Calculated properties

When CsGaH4 (Pnma) is calculated with HISS+SOC, the calculated E$_g$^dir is 6.620 eV.